We ran r2SCAN+rVV10 on one Pb atom on free-standing monolayer 1H-MoS2 with Nb in place of one Mo (remark: not checked against measurements) and found that its penetration barrier through the sheet from the landing site is 7.87 eV. When an indium antisite on the phosphorus site in zinc-blende indium(III) phosphide (F-43m, cubic) (charge -1, spin 1/2, about Cs symmetry, nucleus: In with 3 P at 2.56 to 2.61 Å and 1 In at 2.65 Å, 2.65 Å from the atom with the most spin, mean of 2 alike) is calculated with PBEsol on HSE06 geometries (remark: the isotropic part lacks core polarization), the isotropic hyperfine coupling constant a_iso for ¹¹⁵In is 128 MHz and the b(¹¹⁵In) (A∥ = a + 2b) is 16.1 MHz. We ran r2SCAN ΔSCF on r2SCAN+rVV10 geometries on a surface Al atom (bonded to 5 O, and to N of the adsorbate; 0.2 Å below the adsorbate-free surface's top heavy atom) beside intact adsorbed aniline on clean α-Al2O3(1-102) (θ = 0.82 nm⁻²) (remark: its calibration, in a metal, may not carry over) and found that its Al 2p3/2 core ionization energy (relative to the vacuum level of the surface with no adsorbate, calibrated using one experimental peak) is 79.15 eV. When C on O's site (1.3 Å outside the electrode's outer plane; nearest its centre are C at 0.0 Å, Pt at 2.0 Å and Pt at 2.0 Å) in a stack of monoclinic HfO2(010) between Pt(111) electrodes is calculated with PBEsol on r2SCAN geometries (remark: atoms' shifts narrowly missed their lab check; one small model of the interface; atoms move off their sites), the defect-induced Pt 4f BE shift without final-state effects (one atom 2.0 Å from the defect center, lower signed value of the 2 site types there) is 0.01 eV, the initial-state Pt 4f core-electron binding energy shift (ΔCEBE) induced by the defect on one atom lying 2.0 Å from its centre, the higher in value of 2 classes at that radius is 0.67 eV, the Pt 4f ΔBE due to the defect (initial state, single atom, r = 2.1 Å from the defect centre) is 0.56 eV, the Hf 4f ΔBE due to the defect (initial state, single atom, r = 2.4 Å from the defect centre) is -0.14 eV, the Hf 4f ΔBE due to the defect (initial state, single atom, r = 2.7 Å from the defect centre) is 0.08 eV and the O 1s ΔBE due to the defect (initial state, single atom, r = 2.8 Å from the defect centre) is -0.06 eV. When an As vacancy near the interface of pseudomorphic In0.5Al0.5As on In0.5Ga0.5As(001) (8.1 Å into the In0.5Al0.5As from interface 2, at a site bonded to 2 Al + 2 In, Fermi level at the VBM of In0.5Ga0.5As, against grey As) is calculated with r2SCAN (remark: one site in one model; the defect moves or rebonds away from this site; not converged with the cell's size; not checked against measurements), the formation energy for a defect charge of -3 is 5.76 eV. When a single interstitial Ag atom in a-La2O3 (charge -1, Fermi level at the gap centre, ⟨lowest-energy site⟩ averaged over the simulation cells) is calculated with DD-PBE0 on r2SCAN geometries (remark: not checked against measurements; a learned potential made the glass; the glass settled further in some cells), the solution energy relative to a free Ag atom is -0.53 eV. When an O atom (bonded to 2 In, 1 Ga and 1 Zn at 1.88 to 2.38 Å) in amorphous In-Ga-Zn oxide (In:Ga:Zn = 2:1:3) (defect-free, quenched sample 7) is calculated with r2SCAN with semicore states (remark: such values missed their lab check; a learned potential made the glass), the ¹⁷O quadrupole coupling C_Q (eQV_zz/h) is 2.29 MHz. We ran r2SCAN on Cu on Zr's site in monoclinic ZrO2 (P21/c) (net spin 1 μB at charge 0 and 0 μB at charge -1) (remark: the spin is unsure; from an extrapolated curve; such values missed their lab check) and found that its reorganisation energy λ for q = 0, starting at the q = -1 equilibrium geometry is 0.93 eV and its mean number of phonons emitted (Huang–Rhys factor) on relaxing in charge state 0 from the charge -1 geometry is 24.